orthorhombic ordered Na₀.₂₅Li₀.₇₅PoSeS (C222, No. 21) | GGA-PBEsol | calculated bandgap energy: 0.00 eV